{"formula": "film of cubic rubidium selenide (111) on rhombohedral Al6Ge5(10-11)", "xc": "r2SCAN+rVV10", "shortest nearest-neighbor distance across the interface [angstrom]": 2.45, "interfacial dipole energy [eV]": -3.35}